Simulation summary

1. InAlO3 (R3c), +0.75% uniaxial strain along [1-100]: DFT (PBEsol) calculated bandgap 2.36 eV
2. orthorhombic Al3 Ga3 N1 P5 (No. 25): PET-OMAD-S (machine-learned potential) shear modulus (VRH average) 48.61 GPa, E_Hill 123.7 GPa